{"compound": "Ge-doped polar orthorhombic (Pca2_1) ZrO2 with Ge on 6.25% of cation sites, the dopants filling adjacent cation planes normal to the polar phase's c axis in turn", "system": "at zero stress, Zr30Ge2O64 supercell without domain walls, tensor axes: 1 long axis, 3 along P (P = 0 in fluorite)", "method": "HSE06 hybrid DFT", "remark": "not checked against measurements", "elastic stiffness constant C44 [GPa]": 73, "elastic stiffness constant C55 [GPa]": 37, "elastic stiffness constant C66 [GPa]": 85}